Simulation summary

[r2SCAN-D4/SMD//B3LYP-D4] aqueous cleavage of the Si-B bond of SiH2(OH)-BH3⁻ (a cluster model of boron-doped silicon) by OH⁻, 3 additional explicit water molecules, 1 M etchant, direct pathway without adduct formation (remark: this method missed its lab check; continuum solvation is poor at so high a charge): Gibbs energy of the reactant complex relative to the separated reactants (25 °C) = 16.8 kJ/mol, Gibbs energy of the first transition state relative to the separated reactants (H transfer, 25 °C) = 135.9 kJ/mol, Gibbs energy of the intermediate relative to the separated reactants (with the bond whole, 25 °C) = 63.9 kJ/mol, Gibbs energy of the second transition state relative to the separated reactants (Si-O forms, Si-B breaks and H transfer, 25 °C) = 78.4 kJ/mol, Gibbs energy of the product complex relative to the separated reactants (25 °C) = -100.7 kJ/mol
[LAK on r2SCAN geometries] am-InGaZnO4, O atom (bonded to 2 In, 1 Ga and 1 Zn at 1.85 to 2.55 Å), defect-free, melt-quenched sample 3 (remark: such values missed their lab check; a learned potential made the glass): quadrupole coupling C_Q of ¹⁷O = 2.67 MHz
[PBE0-D3(BJ)//ωB97X-D3(BJ)] gas-phase dissociation GaCl(NMe2) → GaCl + NMe2 (remark: not checked against measurements): bond dissociation energy at 0 K = 0.81 eV
[PBEsol + Boltzmann transport with a constant mean free path] monoclinic Nb6C5, r²SCAN geometry, c < a < b setting (remark: not checked against measurements): transverse orbital magnetoresistance Δρ/ρ (averaged over three axes, with field times mean free path at 100 T nm) = 2.2 %, transverse orbital magnetoresistance Δρ/ρ (averaged over three axes, with field times mean free path at 1000 T nm) = 67 %, longitudinal orbital magnetoresistance Δρ/ρ (averaged over three axes, with field times mean free path at 100 T nm) = 0.93 %, longitudinal orbital magnetoresistance Δρ/ρ (averaged over three axes, with field times mean free path at 1000 T nm) = 19 %